Simulation summary

r2SCAN meta-GGA run on La2Ir2Sn [C2/c] finished: plasma energy = 2.15 eV, RMS Fermi velocity = 2.79 ×10⁵ m/s, ρλ = 32.2 ×10⁻¹⁶ Ω m², lowest free-carrier plasma energy = 1.80 eV, maximum plasma frequency = 2.56 eV, ρλ product along the best axis = 23.9 ×10⁻¹⁶ Ω m²
r2SCAN meta-GGA run on Ca₂ScHfAs₄ [P2/m, #10] finished: plasma energy = 3.06 eV, RMS Fermi velocity = 5.49 ×10⁵ m/s, ρλ = 30.5 ×10⁻¹⁶ Ω m², lowest free-carrier plasma energy = 2.33 eV, maximum plasma frequency = 3.40 eV, ρλ product along the best axis = 25.0 ×10⁻¹⁶ Ω m²
r2SCAN meta-GGA run on Ba₄Au₃Sn [Pmm2, #25] finished: plasma energy = 2.61 eV, RMS Fermi velocity = 3.72 ×10⁵ m/s, ρλ = 28.7 ×10⁻¹⁶ Ω m², lowest free-carrier plasma energy = 1.48 eV, maximum plasma frequency = 3.22 eV, ρλ product along the best axis = 19.5 ×10⁻¹⁶ Ω m²
r2SCAN meta-GGA run on ordered ScSe₀.₅S₀.₅ [P6₃/mmc, #194] finished: plasma energy = 2.66 eV, RMS Fermi velocity = 3.80 ×10⁵ m/s, ρλ = 31.2 ×10⁻¹⁶ Ω m², lowest free-carrier plasma energy = 1.79 eV, maximum plasma frequency = 3.01 eV, ρλ product along the best axis = 25.6 ×10⁻¹⁶ Ω m²
r2SCAN meta-GGA run on ZrBe₂ [P6/mmm, #191] finished: plasma energy = 4.96 eV, RMS Fermi velocity = 4.81 ×10⁵ m/s, ρλ = 9.73 ×10⁻¹⁶ Ω m², lowest free-carrier plasma energy = 4.42 eV, maximum plasma frequency = 5.90 eV, ρλ product along the best axis = 6.79 ×10⁻¹⁶ Ω m²
r2SCAN meta-GGA run on PtCuAu₂ [P4mm, #99] finished: plasma energy = 6.90 eV, RMS Fermi velocity = 9.13 ×10⁵ m/s, ρλ = 9.69 ×10⁻¹⁶ Ω m², lowest free-carrier plasma energy = 6.74 eV, maximum plasma frequency = 6.98 eV, ρλ product along the best axis = 9.05 ×10⁻¹⁶ Ω m²
r2SCAN meta-GGA run on Ba₈In₂Ga [C2/m, #12] finished: plasma energy = 1.22 eV, RMS Fermi velocity = 2.21 ×10⁵ m/s, ρλ = 79.4 ×10⁻¹⁶ Ω m², lowest free-carrier plasma energy = 1.12 eV, maximum plasma frequency = 1.37 eV, ρλ product along the best axis = 69.3 ×10⁻¹⁶ Ω m²
r2SCAN meta-GGA run on CaYAu₄Zn₂ [P4/mmm, #123] finished: plasma energy = 6.15 eV, RMS Fermi velocity = 8.42 ×10⁵ m/s, ρλ = 11.6 ×10⁻¹⁶ Ω m², lowest free-carrier plasma energy = 6.10 eV, maximum plasma frequency = 6.24 eV, ρλ product along the best axis = 11.3 ×10⁻¹⁶ Ω m²
r2SCAN meta-GGA run on PrCo₄B [P6/mmm, #191] finished: plasma energy = 3.07 eV, RMS Fermi velocity = 3.17 ×10⁵ m/s, ρλ = 19.0 ×10⁻¹⁶ Ω m², lowest free-carrier plasma energy = 2.68 eV, maximum plasma frequency = 3.74 eV, ρλ product along the best axis = 16.8 ×10⁻¹⁶ Ω m²
r2SCAN meta-GGA run on Sr₃Pt₇B₂ [R3̄m, #166] finished: plasma energy = 2.99 eV, RMS Fermi velocity = 5.68 ×10⁵ m/s, ρλ = 33.0 ×10⁻¹⁶ Ω m², lowest free-carrier plasma energy = 2.38 eV, maximum plasma frequency = 3.95 eV, ρλ product along the best axis = 21.1 ×10⁻¹⁶ Ω m²
r2SCAN meta-GGA run on Y₃PdCu₂Al₃ [P6̄2m, #189] finished: plasma energy = 4.01 eV, RMS Fermi velocity = 3.99 ×10⁵ m/s, ρλ = 13.2 ×10⁻¹⁶ Ω m², lowest free-carrier plasma energy = 3.68 eV, maximum plasma frequency = 4.59 eV, ρλ product along the best axis = 9.87 ×10⁻¹⁶ Ω m²
r2SCAN meta-GGA run on FeHC₅O₄ [C2/m, #12] finished: plasma energy = 0.31 eV, RMS Fermi velocity = 1.12 ×10⁵ m/s, ρλ = 660 ×10⁻¹⁶ Ω m², lowest free-carrier plasma energy = 0.17 eV, maximum plasma frequency = 0.40 eV, ρλ product along the best axis = 432 ×10⁻¹⁶ Ω m²
r2SCAN meta-GGA run on La₁₁Pd₄Zn₉ [Cmmm, #65] finished: plasma energy = 2.44 eV, RMS Fermi velocity = 2.75 ×10⁵ m/s, ρλ = 24.8 ×10⁻¹⁶ Ω m², lowest free-carrier plasma energy = 1.70 eV, maximum plasma frequency = 3.26 eV, ρλ product along the best axis = 14.5 ×10⁻¹⁶ Ω m²
r2SCAN meta-GGA run on FeCo [Imma, #74] finished: plasma energy = 7.10 eV, RMS Fermi velocity = 6.96 ×10⁵ m/s, ρλ = 8.37 ×10⁻¹⁶ Ω m², lowest free-carrier plasma energy = 6.96 eV, maximum plasma frequency = 7.32 eV, ρλ product along the best axis = 7.97 ×10⁻¹⁶ Ω m²
r2SCAN meta-GGA run on Zn₆Ga₂Al [C2/m, #12] finished: plasma energy = 6.89 eV, RMS Fermi velocity = 10.6 ×10⁵ m/s, ρλ = 11.8 ×10⁻¹⁶ Ω m², lowest free-carrier plasma energy = 6.56 eV, maximum plasma frequency = 7.32 eV, ρλ product along the best axis = 10.7 ×10⁻¹⁶ Ω m²
r2SCAN meta-GGA run on YPt₂CuAl [I4̄m2, #119] finished: plasma energy = 5.16 eV, RMS Fermi velocity = 6.77 ×10⁵ m/s, ρλ = 13.0 ×10⁻¹⁶ Ω m², lowest free-carrier plasma energy = 4.96 eV, maximum plasma frequency = 5.26 eV, ρλ product along the best axis = 12.3 ×10⁻¹⁶ Ω m²
r2SCAN meta-GGA run on Sc₄Cu₂AgGa [R3̄m, #166] finished: plasma energy = 4.45 eV, RMS Fermi velocity = 4.53 ×10⁵ m/s, ρλ = 11.7 ×10⁻¹⁶ Ω m², lowest free-carrier plasma energy = 4.23 eV, maximum plasma frequency = 4.56 eV, ρλ product along the best axis = 11.2 ×10⁻¹⁶ Ω m²
r2SCAN meta-GGA run on ScNiZn [Cmcm, #63] finished: plasma energy = 4.75 eV, RMS Fermi velocity = 4.72 ×10⁵ m/s, ρλ = 11.4 ×10⁻¹⁶ Ω m², lowest free-carrier plasma energy = 4.17 eV, maximum plasma frequency = 5.68 eV, ρλ product along the best axis = 9.26 ×10⁻¹⁶ Ω m²
r2SCAN meta-GGA run on Sc₂Co₁₇C₂ [C2/m, #12] finished: plasma energy = 2.66 eV, RMS Fermi velocity = 1.89 ×10⁵ m/s, ρλ = 16.6 ×10⁻¹⁶ Ω m², lowest free-carrier plasma energy = 2.45 eV, maximum plasma frequency = 2.96 eV, ρλ product along the best axis = 14.0 ×10⁻¹⁶ Ω m²
r2SCAN+rVV10 run on TaV2Te6 [C2/m] finished: plasma energy = 1.70 eV, RMS Fermi velocity = 3.52 ×10⁵ m/s, ρλ = 69.8 ×10⁻¹⁶ Ω m², lowest free-carrier plasma energy = 0.38 eV, maximum plasma frequency = 2.25 eV, ρλ product along the best axis = 37.6 ×10⁻¹⁶ Ω m²
r2SCAN meta-GGA run on Y2MnAlC [P4/mmm] finished: plasma energy = 3.08 eV, RMS Fermi velocity = 4.24 ×10⁵ m/s, ρλ = 23.5 ×10⁻¹⁶ Ω m², lowest free-carrier plasma energy = 2.62 eV, maximum plasma frequency = 3.29 eV, ρλ product along the best axis = 21.5 ×10⁻¹⁶ Ω m²
r2SCAN meta-GGA run on CaYIr [C2/m] finished: plasma energy = 2.97 eV, RMS Fermi velocity = 3.80 ×10⁵ m/s, ρλ = 23.0 ×10⁻¹⁶ Ω m², lowest free-carrier plasma energy = 2.62 eV, maximum plasma frequency = 3.45 eV, ρλ product along the best axis = 18.4 ×10⁻¹⁶ Ω m²
r2SCAN meta-GGA run on NaPb2RhO6 [R3] finished: plasma energy = 1.23 eV, RMS Fermi velocity = 1.72 ×10⁵ m/s, ρλ = 78.5 ×10⁻¹⁶ Ω m², lowest free-carrier plasma energy = 1.22 eV, maximum plasma frequency = 1.27 eV, ρλ product along the best axis = 75.5 ×10⁻¹⁶ Ω m²
r2SCAN+rVV10 run on AuZrTe₂ [Amm2, #38] finished: plasma energy = 4.46 eV, RMS Fermi velocity = 7.80 ×10⁵ m/s, ρλ = 20.1 ×10⁻¹⁶ Ω m², lowest free-carrier plasma energy = 1.46 eV, maximum plasma frequency = 5.53 eV, ρλ product along the best axis = 12.9 ×10⁻¹⁶ Ω m²